Simulation summary

According to HSE06, SnAuMn3Mg in R3m (remark: not the ground state; doubtful: the cell and its end members may not have kept one structure) has an alloy formation enthalpy from the F-43m parent compounds MgMn4Sn and MgAu4Sn of 120.8 meV atom⁻¹.
According to SevenNet-0 (machine-learned potential), SnAu2Mn2Mg in Imm2 (remark: not the ground state; doubtful: the cell and its end members may not have kept one structure) has an alloy formation enthalpy from the F-43m parent compounds MgMn4Sn and MgAu4Sn of -14.60 meV atom⁻¹.